Calculated properties

monoclinic PbTh(AsO4)2 (space group #12)
functional: r2SCAN shifted to the HSE06 gap
direct absorption onset at α = 1 μm⁻¹: 5.61 eV
calculated absorption threshold measured from the band-gap energy: 0.09 eV
direct absorption onset at α = 10 μm⁻¹: 5.75 eV
α at 589 nm (direct transitions only): 0.00 per μm
theoretical maximum power conversion efficiency of a 0.5 μm thick solar cell from direct absorption: 0.0 %

monoclinic TlBi(CO3)2 (space group #15)
functional: r2SCAN shifted to the HSE06 gap
direct absorption onset at α = 1 μm⁻¹: 5.09 eV
calculated absorption threshold measured from the band-gap energy: 0.02 eV
direct absorption onset at α = 10 μm⁻¹: 5.53 eV
α at 589 nm (direct transitions only): 0.00 per μm
theoretical maximum power conversion efficiency of a 0.5 μm thick solar cell from direct absorption: 0.0 %

triclinic C14H20O4 (space group #2)
functional: r2SCAN+rVV10 shifted to the HSE06 gap
direct absorption onset at α = 1 μm⁻¹: 6.03 eV
calculated absorption threshold measured from the band-gap energy: 0.10 eV
direct absorption onset at α = 10 μm⁻¹: 6.90 eV
α at 589 nm (direct transitions only): 0.00 per μm
theoretical maximum power conversion efficiency of a 0.5 μm thick solar cell from direct absorption: 0.0 %

triclinic MnSO4·5H2O (space group #2)
functional: r2SCAN+U+rVV10 shifted to the HSE06 gap
direct absorption onset at α = 1 μm⁻¹: 7.23 eV
calculated absorption threshold measured from the band-gap energy: 2.05 eV
direct absorption onset at α = 10 μm⁻¹: 8.43 eV
α at 589 nm (direct transitions only): 0.00 per μm
theoretical maximum power conversion efficiency of a 0.5 μm thick solar cell from direct absorption: 0.0 %